Calculated properties

crystal; symmetry; method; remark; energy relative to the composition-weighted average of In₂Ga₂SSe₃ and In₂Al₂SSe₃ in their Cm forms [meV/atom]
In₂AlGaSSe₃; Cm, #8; LDA; doubtful: it includes the strain energy of another functional's geometry; -6.256